First-principles data

crystal  symmetry  case  theory  result
Pb₄SnSTe₄  C2/m  neutral native Sn interstitial (Snᵢ), 30 atoms/cell  hybrid DFT (HSE06)  theoretical largest energy gap near the Fermi level 0.306 eV; theoretical energy of the lowest unoccupied state relative to the highest occupied state 0.062 eV
Ge₂N₂O  Cmc2₁  In-for-Ge substitution (InGe), on 1 of 16 sublattice sites  DD-r2SCANH  theoretical largest energy gap near the Fermi level 2.994 eV; theoretical energy of the lowest unoccupied state relative to the highest occupied state 1.840 eV; net μ_spin per cell 1 μB; highest spin magnetic moment among all atomic sites 0.660 μB